First-principles data

| Crystal | System | Theory | Remark | Result |
|---|---|---|---|---|
| polar orthorhombic (Pca21) ZrO2 with Ce on 6.25% of the cation sites | (111) film at +1% biaxial strain, one quasi-random Zr30Ce2O64 cell | r2SCAN+rVV10 | - | mean Bader charge of Ce 2.41 e; mean Bader charge of Zr 2.69 e; mean Bader charge of O -1.34 e |
| Pca2₁ HfO2 with Ce on 12.5% of cation sites, the dopants filling neighbouring cation planes one after another along b | stress-free, Hf28Ce4O64 cell | r2SCAN+rVV10 | - | mean Bader charge of Ce 2.42 e; mean Bader charge of Hf 2.73 e; mean Bader charge of O -1.35 e |
| tetragonal P42/nmc HfO2 with Ce substituting 18.8% of the cations | stress-free, one quasi-random Hf26Ce6O64 cell | r2SCAN+rVV10 | the tetragonal cell is distorted, and is tetragonal only on average | mean Bader charge of Ce 2.41 e; mean Bader charge of Hf 2.73 e; mean Bader charge of O -1.34 e |
| Ce:Hf0.5Zr0.5O2 in the non-polar Pbcn phase, 3.12% Ce on cation sites | stress-free, one quasi-random Zr16Hf15CeO64 cell | r2SCAN+rVV10 | - | mean Bader charge of Ce 2.43 e; mean Bader charge of Hf 2.74 e; mean Bader charge of Zr 2.70 e; mean Bader charge of O -1.35 e |
| tetragonal P42/nmc HfO2 with Ce substituting 25% of the cations | stress-free, one quasi-random Hf24Ce8O64 cell | r2SCAN+rVV10 | the tetragonal cell is distorted, and is tetragonal only on average | mean Bader charge of Ce 2.42 e; mean Bader charge of Hf 2.73 e; mean Bader charge of O -1.33 e |
| tetragonal P42/nmc Hf0.5Zr0.5O2 with Ce substituting 6.25% of the cations | clamped to the polar phase's (001) plane at -2% biaxial strain, in its own lowest orientation, one quasi-random Hf15Zr15Ce2O64 cell | r2SCAN+rVV10 | - | mean Bader charge of Ce 2.41 e; mean Bader charge of Hf 2.73 e; mean Bader charge of Zr 2.70 e; mean Bader charge of O -1.35 e |
| Ce:HfO2 in the non-polar Pbcn phase, 3.12% Ce on cation sites | stress-free, one quasi-random Hf31CeO64 cell | r2SCAN+rVV10 | - | mean Bader charge of Ce 2.44 e; mean Bader charge of Hf 2.74 e; mean Bader charge of O -1.36 e |
| Ce-doped monoclinic Hf0.5Zr0.5O2 (P21/c) with 6.25% of cation sites substituted | stress-free, one quasi-random Hf15Zr15Ce2O64 cell | r2SCAN+rVV10 | - | mean Bader charge of Ce 2.41 e; mean Bader charge of Hf 2.72 e; mean Bader charge of Zr 2.68 e; mean Bader charge of O -1.34 e |
| polar Pca2₁ phase of HfO2 with 6.25 cat.% Ce | clamped to the polar phase's (111) plane at +2% biaxial strain, in its own lowest orientation, one quasi-random Hf30Ce2O64 cell | r2SCAN+rVV10 | - | mean Bader charge of Ce 2.42 e; mean Bader charge of Hf 2.73 e; mean Bader charge of O -1.36 e |
| tetragonal (P42/nmc) Hf0.5Zr0.5O2 with Ce on 37.5% of the cation sites | stress-free, one quasi-random Ce12Hf10Zr10O64 cell | r2SCAN+rVV10 | - | mean Bader charge of Ce 2.41 e; mean Bader charge of Hf 2.73 e; mean Bader charge of Zr 2.69 e; mean Bader charge of O -1.30 e |
| tetragonal P42/nmc Hf0.5Zr0.5O2 with Ce substituting 18.8% of the cations | stress-free, one quasi-random Hf13Zr13Ce6O64 cell | r2SCAN+rVV10 | the tetragonal cell is distorted, and is tetragonal only on average | mean Bader charge of Ce 2.41 e; mean Bader charge of Hf 2.73 e; mean Bader charge of Zr 2.70 e; mean Bader charge of O -1.33 e |
| polar Pca2₁ phase of Hf0.25Zr0.75O2 with 6.25 cat.% Ce | stress-free, one quasi-random Zr23Hf7Ce2O64 cell | r2SCAN+rVV10 | - | mean Bader charge of Ce 2.41 e; mean Bader charge of Zr 2.69 e; mean Bader charge of Hf 2.73 e; mean Bader charge of O -1.34 e |